First-principles data

hexagonal Ca-Rh-Zn compound Ca2RhZn3 (P63/mmc), (10-10) facet, 4.6 Å thick by DFT (r2SCAN) -> surface energy per unit area 0.8 J m⁻²
SrCaCoMoO6 (I-4) by DFT (r2SCAN) -> atomic volume 12 Å³ per atom
In4P3As (P3m1), S substituting for As (site 1 of 2), 1 in 6 by hybrid DFT (HSE06) (remark: doubtful: it includes the strain energy of another functional's geometry) -> substitution energy E_sub 0.4 eV
tetragonal Ti-Pd-Zn compound TiPd2Zn (I4/mmm), vanadium atom occupying a Ti lattice site, sublattice concentration 1/8 by hybrid DFT (HSE06) (remark: doubtful: the cells may be in different spin or electronic states, so their differences needn't come from the stated change) -> electron spin polarization in an energy window around EF -0.68 %